Calculated properties

formula & space group & case & theory & remark & result \\
\hline
Pb2SnS2Te & P3m1 & - & r2SCAN meta-GGA & - & calculated widest DOS gap near the Fermi level EF 0.501 eV; calculated energy gap between occupied and unoccupied states 0.501 eV \\
Hf3SSe5 & Cm & neutral Se vacancy (site 2 of 5), 27-atom cell, from the pure elements & PBE+D3(BJ) & - & defect formation enthalpy ΔHf 3.51 eV \\
wurtzite BAs & - & neutral interstitial H atom, 36-atom cell & SCAN & doubtful: the moment doesn't fit the electron count, so bands are partly filled on this k-mesh & net spin magnetisation per cell 0.806 μB; maximum atom-resolved spin moment 0.199 μB \\
TaVC2 & P4/mmm & (110) surface, 4.3 Å film & r2SCAN meta-GGA & - & work function Φ 3.49 eV \\
NbSe2 & - & neutral missing Se atom in a sheet, 36-atom cell, Nb-rich & PET-MAD-S 1.6 (machine-learned potential) & - & defect formation enthalpy ΔHf -0.04 eV \\
Ru3Ir(100) & Imm2 & 5.4 Å film & DFT (PBEsol) & - & D(E) averaged from about 0.2 eV below to about 0.2 eV above EF 1.513 states/eV per atom \\
Cd3ZnSe4 & P-43m & - & DFT (PBEsol) & - & lattice constant a 5.975 Å \\
B2 TiCo(110) & Pm-3m & 6.3 Å film & DFT (PBE) & - & magnetic moment per atom 0.04 μ_B/atom \\